DFT results

| formula | space group | system | method | remark | result | expt. |
|---|---|---|---|---|---|---|
| tetragonal barium titanium oxide | - | Rb atom occupying a Ba lattice site (Rb_{Ba}), 1 in 8 | r2SCAN+rVV10 | - | calculated widest band gap in the vicinity of the Fermi level 2.355 eV; calculated HOMO-LUMO gap 0.000 eV | undoped BaTiO3 (tetragonal, P4mm): band gap 3.2 eV |
| Mg2La3Ag | P4/mmm | (110) surface, 11.0 Å film | LDA | doubtful: it includes the strain energy of another functional's geometry | surface energy 0.93 J/m2 | - |
| Nb2MoCu | #123 | neutral Cu-on-Nb antisite (Cu_{Nb}), 32-atom cell | HSE06 | - | density of states within about 0.4 eV of the Fermi energy 0.589 states/eV per atom | - |
| Ti3TaC2N2 | R-3m | - | PBEsol | without LO-TO splitting | highest Γ-point phonon frequency 702 cm^-1 | - |